Simulation summary

r2SCAN predicts that hexagonal SrYPt₂As₂ [P6₃/mmc] has an energy of formation of -1.28 eV/atom. HSE06 gives orthorhombic Li₄LuTaO₆ [Imm2] an energy of formation of -2.70 eV/atom. r2SCAN predicts that triclinic RbVTeO₆ [P1] has an energy of formation of -1.86 eV/atom. r2SCAN+D4 predicts that Cd3Se2Br2 [P-4m2] has an energy of formation of -0.85 eV/atom. r2SCAN gives tetragonal LiBaPb₃ [I4mm] an energy of formation of -0.49 eV/atom. r2SCAN predicts that orthorhombic CuTaO₂F₂ [Cmcm] has an energy of formation of -2.56 eV/atom. HSE06 predicts that tetragonal Li₂HgGeSe₄ [I-42m] has an energy of formation of -0.76 eV/atom. r2SCAN predicts that hexagonal Li₂CdB₂ [P-6m2] has an energy of formation of -0.21 eV/atom.